{"formula": "TiW", "sg": "Fd-3m", "xc": "r²SCAN", "Bader volume averaged over Ti sites [Å³]": 10.6, "Bader volume averaged over W sites [Å³]": 21.7}
{"formula": "Sc-Pt compound Sc3Pt", "sg": "Cmcm, #63", "xc": "r²SCAN", "Bader volume averaged over Sc sites [Å³]": 17.0, "Bader volume averaged over Pt sites [Å³]": 36.2}
{"formula": "cesium lithium ruthenium bromide Cs2LiRuBr6", "sg": "P-3m1, #164", "xc": "r2SCAN+rVV10", "Bader volume averaged over Cs sites [Å³]": 37.2, "Bader volume averaged over Li sites [Å³]": 3.6, "Bader volume averaged over Ru sites [Å³]": 14.8, "Bader volume averaged over Br sites [Å³]": 35.0}
{"formula": "RhLaAsF", "sg": "P4/nmm, #129", "xc": "r²SCAN", "Bader volume averaged over La sites [Å³]": 20.0, "Bader volume averaged over Rh sites [Å³]": 17.1, "Bader volume averaged over As sites [Å³]": 21.1, "Bader volume averaged over F sites [Å³]": 13.0}
{"formula": "potassium gallium selenide K3GaSe3", "sg": "P21/c, #14", "xc": "r2SCAN+rVV10", "Bader volume averaged over K sites [Å³]": 22.7, "Bader volume averaged over Ga sites [Å³]": 14.3, "Bader volume averaged over Se sites [Å³]": 43.3}
{"formula": "Ra3SrPo4", "sg": "Cmmm", "xc": "r2SCAN+rVV10", "Bader volume averaged over Ra sites [Å³]": 35.1, "Bader volume averaged over Sr sites [Å³]": 22.9, "Bader volume averaged over Po sites [Å³]": 62.1}
{"formula": "yttrium iridium tin silicide Y3Ir9Sn3Si2", "sg": "P-62m, #189", "xc": "r²SCAN", "Bader volume averaged over Y sites [Å³]": 13.3, "Bader volume averaged over Ir sites [Å³]": 20.8, "Bader volume averaged over Sn sites [Å³]": 15.4, "Bader volume averaged over Si sites [Å³]": 8.8}
{"formula": "Cs-Rb-Mg-Sn compound CsRb3Mg2Sn2", "sg": "Pm, #6", "xc": "r²SCAN", "Bader volume averaged over Cs sites [Å³]": 45.5, "Bader volume averaged over Rb sites [Å³]": 35.6, "Bader volume averaged over Mg sites [Å³]": 20.8, "Bader volume averaged over Sn sites [Å³]": 81.3}